Simulation summary

Mg2ZnCd3Se3Te3 in Cm | LDA (remark: doubtful: it includes the strain energy of another functional's geometry) | MgCdSeTe–ZnCdSeTe mixing energy (R3m endmembers as reference) 1.024 meV per atom